1. low-density non-crystalline InGaZnO$_4$ (mass density 5.24 g/cm³), O atom (bonded to 2 In, 1 Ga and 1 Zn; 3.05 Å from the defect) at an O vacancy holding one H (charge -1; as H on metal; the missing O was bonded to 2 Ga and 1 Zn; nearest metals Ga at 1.4 Å, Ga at 1.4 Å, Zn at 1.9 Å, Ga at 3.8 Å and In at 3.8 Å): r2SCAN meta-GGA (remark: not checked against measurements; a learned potential made the glass; metals trap two of the electrons, and in HSE06 such forms are almost never as stable as charge +1; without the cell's charged background, about 0.2 eV higher per unit of positive charge; with the core hole its sign may differ) initial-state contribution to the O 1s binding energy shift from the average over O atoms in the defect-free film -0.38 eV, defect-induced initial-state shift in the O 1s binding energy of the same atom -0.17 eV